Simulation summary

| formula | space group | system | functional | remark | γ_surf [J m⁻²] |
|---|---|---|---|---|---|
| RhNi3Si2 | Pmc21 | (010) surface, 13.8 Å film | HSE06 | doubtful: it includes the strain energy of another functional's geometry | 2.29 |
| Bi2VTi4(100) surface | I4/mcm | 10.4 Å film | HSE06 | doubtful: it includes the strain energy of another functional's geometry | 1.46 |
| MgTaNi2 | P4/mmm | (110) surface, 6.5 Å film | HSE06 | doubtful: it includes the strain energy of another functional's geometry | 1.76 |
| SnCa3(10-11) surface | P6_3/mmc | 8.2 Å film | HSE06 | doubtful: it includes the strain energy of another functional's geometry | 0.81 |
| LaPtAuAl2 | P4/nmm | (100) surface, 6.6 Å film | HSE06 | doubtful: it includes the strain energy of another functional's geometry | 1.29 |
| Ga3NPAs(010) surface | Imm2 | 3.7 Å film | AM05 | doubtful: it includes the strain energy of another functional's geometry | 0.51 |
| Zn2STe(11-20) surface | R3m | 4.0 Å film | PET-OMat-S (machine-learned potential) | - | 0.15 |
| WBa3O6(010) surface | C2/m | 6.1 Å film | HSE12 | doubtful: it includes the strain energy of another functional's geometry | 0.58 |